Relaxed structures from a DFT study of the etch step CF4(g) → CF3 (on 1 Ru) + F (on 1 Ru), where the CF3 is held only through its F, with no bond from its C to the surface (CF4 breaking its C-F bond) on bare RuO2(110)

They can include metastable forms and reference structures, such as a clean host or a free molecule. Learned potentials proposed many of the starting structures, and made any amorphous part.

A slab (CF4O72Ru36, net moment 10.1 μB), relaxed in r2SCAN+rVV10 with the first 36 atoms held:
113
Lattice="11.253 0 0 -4.1649 10.4539 0 0 0 25" pbc="T T F"
O 0 0 6
O 8.683 1.742 6
O 6.114 3.484 6
O 3.544 5.227 6
O 0.975 6.969 6
O -1.594 8.711 6
O 2.367 0.725 7.229
Ru 4.341 0.871 7.229
Ru 9.967 0.871 7.229
O 6.316 1.017 7.229
O -0.202 2.467 7.229
Ru 1.772 2.613 7.229
Ru 7.398 2.613 7.229
O 3.746 2.759 7.229
O 8.481 4.21 7.229
Ru -0.797 4.356 7.229
Ru 4.829 4.356 7.229
O 1.177 4.501 7.229
O 5.911 5.952 7.229
Ru 2.26 6.098 7.229
Ru 7.886 6.098 7.229
O -1.392 6.244 7.229
O 3.342 7.694 7.229
Ru -0.31 7.84 7.229
Ru 5.316 7.84 7.229
O 7.29 7.986 7.229
O 0.773 9.436 7.229
Ru -2.879 9.582 7.229
Ru 2.747 9.582 7.229
O 4.721 9.728 7.229
O 0 0 8.457
O 8.683 1.742 8.457
O 6.114 3.484 8.457
O 3.544 5.227 8.457
O 0.975 6.969 8.457
O -1.594 8.711 8.457
O 4.342 0.872 9.102
O 1.773 2.614 9.102
O -0.796 4.356 9.102
O 7.885 6.099 9.105
O 5.317 7.84 9.105
O 2.747 9.584 9.102
Ru 5.626 0.001 10.326
Ru 3.058 1.743 10.327
Ru 0.488 3.485 10.326
Ru -2.082 5.227 10.326
Ru 6.601 6.97 10.332
Ru 4.032 8.711 10.328
Ru 0.001 0.001 10.416
O 1.975 0.146 10.38
O 6.71 1.597 10.38
Ru 8.684 1.743 10.417
O -0.595 1.889 10.378
O 4.14 3.34 10.382
Ru 6.115 3.485 10.417
O 8.089 3.63 10.378
O 1.57 5.082 10.38
Ru 3.544 5.228 10.417
O 5.519 5.373 10.382
O -0.999 6.824 10.38
Ru 0.975 6.97 10.416
O 2.949 7.115 10.379
O 7.684 8.566 10.384
Ru -1.594 8.712 10.416
O 0.38 8.858 10.378
O 5.114 10.309 10.38
O 4.342 0.871 11.567
O 1.773 2.614 11.567
O -0.797 4.355 11.566
O 7.892 6.091 11.568
O 5.308 7.843 11.572
O 2.747 9.583 11.565
O 0.002 0.011 12.34
O 8.686 1.745 12.344
O 6.116 3.481 12.341
O 3.541 5.228 12.342
O 0.976 6.972 12.342
O -1.585 8.717 12.341
Ru 4.344 0.872 13.42
Ru 1.774 2.616 13.42
Ru -0.797 4.358 13.418
Ru 7.886 6.104 13.421
Ru 5.323 7.841 13.427
Ru 2.749 9.584 13.417
O 7.285 7.975 13.548
O 2.382 0.747 13.618
O 6.306 1 13.614
O -0.188 2.489 13.617
O 3.735 2.742 13.612
O 8.497 4.231 13.614
O 1.165 4.485 13.614
O 5.925 5.968 13.579
O -1.403 6.226 13.609
O 3.354 7.717 13.611
O 0.788 9.457 13.617
O 4.708 9.713 13.606
Ru 9.969 0.872 13.662
Ru 7.402 2.616 13.663
Ru 4.831 4.356 13.652
Ru 2.26 6.103 13.662
Ru -0.308 7.841 13.663
Ru -2.879 9.584 13.65
O 8.685 1.743 14.779
O 6.119 3.492 14.776
O 3.548 5.233 14.771
O 0.975 6.971 14.782
O -1.601 8.706 14.773
O 7.086 10.444 14.774
F 5.654 7.704 15.904
F 7.492 6.509 15.987
C 6.36 6.815 16.637
F 5.648 5.738 16.818
F 6.668 7.379 17.778

A slab (CF4O72Ru36, net moment 10.1 μB), relaxed in r2SCAN+rVV10 with the first 36 atoms held:
113
Lattice="11.253 0 0 -4.1649 10.4539 0 0 0 25" pbc="T T F"
O 0 0 6
O 8.683 1.742 6
O 6.114 3.484 6
O 3.544 5.227 6
O 0.975 6.969 6
O -1.594 8.711 6
O 2.367 0.725 7.229
Ru 4.341 0.871 7.229
Ru 9.967 0.871 7.229
O 6.316 1.017 7.229
O -0.202 2.467 7.229
Ru 1.772 2.613 7.229
Ru 7.398 2.613 7.229
O 3.746 2.759 7.229
O 8.481 4.21 7.229
Ru -0.797 4.356 7.229
Ru 4.829 4.356 7.229
O 1.177 4.501 7.229
O 5.911 5.952 7.229
Ru 2.26 6.098 7.229
Ru 7.886 6.098 7.229
O -1.392 6.244 7.229
O 3.342 7.694 7.229
Ru -0.31 7.84 7.229
Ru 5.316 7.84 7.229
O 7.29 7.986 7.229
O 0.773 9.436 7.229
Ru -2.879 9.582 7.229
Ru 2.747 9.582 7.229
O 4.721 9.728 7.229
O 0 0 8.457
O 8.683 1.742 8.457
O 6.114 3.484 8.457
O 3.544 5.227 8.457
O 0.975 6.969 8.457
O -1.594 8.711 8.457
O 4.342 0.87 9.101
O 1.771 2.614 9.103
O -0.798 4.355 9.104
O 7.887 6.097 9.103
O 5.315 7.84 9.101
O 2.747 9.582 9.102
Ru 5.627 -0.001 10.327
Ru 3.058 1.741 10.324
Ru 0.484 3.486 10.331
Ru -2.079 5.224 10.331
Ru 6.6 6.969 10.324
Ru 4.031 8.711 10.327
Ru 0 -0.001 10.416
O 1.975 0.145 10.378
O 6.709 1.596 10.38
Ru 8.683 1.741 10.418
O -0.596 1.888 10.381
O 4.14 3.338 10.378
Ru 6.114 3.484 10.417
O 8.088 3.63 10.381
O 1.569 5.081 10.38
Ru 3.544 5.226 10.417
O 5.518 5.372 10.379
O -0.999 6.823 10.38
Ru 0.975 6.969 10.417
O 2.949 7.114 10.381
O 7.683 8.565 10.378
Ru -1.595 8.711 10.417
O 0.379 8.857 10.38
O 5.114 10.308 10.38
O 4.342 0.87 11.567
O 1.773 2.613 11.558
O -0.797 4.356 11.581
O 7.885 6.099 11.56
O 5.316 7.84 11.567
O 2.747 9.583 11.567
O 8.681 1.74 12.343
O 6.11 3.483 12.342
O 3.547 5.226 12.343
O 0.975 6.969 12.342
O -1.596 8.713 12.343
O -4.164 10.449 12.342
Ru 4.344 0.868 13.42
Ru 1.777 2.609 13.41
Ru -0.799 4.355 13.44
Ru 7.882 6.1 13.411
Ru 5.314 7.841 13.42
Ru 2.747 9.582 13.419
O 2.382 0.742 13.612
O 6.305 0.997 13.617
O -0.182 2.48 13.582
O 3.736 2.738 13.614
O 8.485 4.234 13.591
O 1.171 4.476 13.593
O 5.923 5.971 13.613
O -1.414 6.23 13.592
O 3.352 7.713 13.615
O 7.276 7.967 13.613
O 0.786 9.453 13.615
O 4.708 9.711 13.617
Ru 9.972 0.873 13.657
Ru 7.399 2.617 13.66
Ru 4.83 4.354 13.664
Ru 2.258 6.094 13.659
Ru -0.314 7.837 13.659
Ru -2.88 9.582 13.663
O 0.002 0.002 14.778
O 8.694 1.755 14.773
O 6.115 3.487 14.78
O 3.543 5.224 14.777
O 0.967 6.958 14.776
O -1.596 8.709 14.777
F -0.883 4.419 15.811
F 0.05 2.585 16.52
F 1.144 4.44 16.603
C -0.033 3.878 16.736
F -0.538 4.122 17.921
